| Formula | System | Functional | a [angstrom] | c lattice constant [angstrom] | Mean distance between the dopant and its 6 nearest neighbours [angstrom] | Relative variation of the volume per atom [%] |
|---|---|---|---|---|---|---|
| ilmenite-type O3SiZn | Rh on the Si site, sublattice concentration 1/8 | r2SCAN meta-GGA | 4.802 | 13.77 | 1.975 | 2.290 |